First-principles data

Within DFT (PBEsol), Ru3Pt (space group #44) (cell parameters taken from Ru3Ni) is found to have a polycrystalline shear wave velocity of 3.566 km s⁻¹ and a θD from elastic constants of 509.1 K.
Within MACE-MPA-0 (machine-learned potential), PbLa2O4 (space group #227) is found to have a softest optical mode frequency at q = 0 (negative if unstable) of 50.20 cm-1.
Within DFT (PBEsol), Ta8Cr (space group #139) is found to have a cell volume per atom of 17.0 Å³ per atom.
Ag2SnSTe2 (space group P3m1) was studied in DFT-LDA, where its DOS near EF (about ±0.2 eV) equals 0.624 states/eV per atom.